## MgGeO3 [Cm]
DFT (LDA) results
remark: doubtful: it includes the strain energy of another functional's geometry
ΔEf: -2.23 eV/atom
lab value: MgGeO3 (phase not stated): formation enthalpy -1208.3 kJ/mol (298 K)

## GeSi2N4 [Cc], ε_[010] = -0.5%, uniaxial
DFT (LDA) results
electron effective mass: 0.63 m_e